formula	system	functional	remark	result
defect complex of an oxygen vacancy and an added chlorine atom near the a-Al2O3/a-SiO2 heterointerface	d_int = 0.6 Å (in a-Al2O3, from interface #1)	DFT-HSE06	one site in one model; not checked against measurements	ΔE of the passivation reaction with Cl2 molecules as reference, E_F = midgap of a-Al2O3 (ΔE < 0 exothermic) -2.15 eV; reaction energy of passivation by HCl with release of 1/2 H2, Fermi level at midgap of amorphous Al2O3 (negative = exothermic) -1.17 eV
O vacancy with added Cl near the interface of nitrided SiO2 on the polar faces of 4H-SiC	interface 1, 4H-SiC(0001) (Si face) against nitrided a-SiO2, site 0.9 Å into the SiO2	DFT-HSE06	one site in one model; not checked against measurements	defect passivation energy (products minus reactants) for a molecular Cl2 reservoir, with E_F midway between the VBM and CBM of 4H-SiC -1.71 eV; reaction energy for defect + HCl → passivated defect + 1/2 H2 (negative if exothermic), Fermi level at midgap of 4H-SiC -0.73 eV